{"formula": "bare monoclinic-phase HfO2 (001) substrate", "case": "O atom (bonded to O, and to O of the surface) of intact adsorbed O3, θ = 0.95 nm⁻²", "xc": "PBEsol ΔSCF on r²SCAN+rVV10 geometries", "remark": "not checked against measurements; the surface is metastable, as it has a lower form; at best metastable, as a reacted form is lower; a bond of the surface opens; less sure, as electrons probably drifted into a level that the hole pulls down", "O 1s BE shift (reference: O attached to O in O3 vapor) [eV]": -0.95}